clean RuAl(110), surface Ru atom (bonded to 6 Al and 4 Ru, and to N of the adsorbate; 0.2 Å above the adsorbate-free surface's top heavy atom; one of 2 alike) beside intact adsorbed NH2, adsorption density 1.00 nm⁻²
functional: RPBE ΔSCF on r2SCAN+rVV10 geometries
remark: its lab check passed, but had no case like this
Ru 3d5/2 BE shift from the substrate signal: 0.34 eV